Simulation summary

r2SCAN+D3(BJ) gives triclinic Nb2O2IBr3 (space group P1, triclinic) an enthalpy of formation of -1.8 eV/atom.